Simulation summary

Pb2TeS (R-3m) by LAK => theoretical minimum vertical band gap 1.097 eV
Li2BiNbO6 (R-3), +1% equibiaxial strain in (0001) by PW91 => theoretical minimum vertical band gap 1.476 eV